First-principles data

Compound & System & Functional & Remark & +1/0 trap level above the valence band edge of 4H-SiC [eV] \\
\hline
Si vacancy with N in place of C beside it near the interface of SiO2 on the polar faces of 4H-SiC & at a depth of 3.2 Å in 4H-SiC, measured from interface 1 between its Si face (0001) and SiO₂ & DFT (r2SCAN) & one site in one model; one charge is only metastable; the defect moves or rebonds away from this site; includes a wider rearrangement of the stack; its rebonding leaves an atom further out short of a bond; a broken-symmetry spin state; the same calculation in HSE06 missed its lab check & -0.62 \\